First-principles data

[RPBE] C diffusion along the coincidence interface of Mo(110) with TiN(001), matched at 12:10 surface cells, rotated by 26.2°, TiN strained by -1.9% and -4.1% (remark: the same calculation in r2SCAN missed its lab check; an idealized interface): energy penalty for substitutional occupancy by C relative to its most stable state there = 1.45 eV, relative stability of the C interstitial (energy above the lowest-energy C state there) = 0.00 eV
[RPBE] C diffusion along the Σ11 (332)[1-10] symmetric tilt grain boundary in fcc Cu (remark: the same calculation in r2SCAN missed its lab check): energy penalty for substitutional occupancy by C relative to its most stable state there = 0.79 eV, relative stability of the C interstitial (energy above the lowest-energy C state there) = 0.00 eV